DFT-PBEsol predicts that NaAgHgO2 [I4mm] (at 2.5 GPa) has a density of states within about 0.2 eV of the Fermi level of 0.121 states/eV per atom.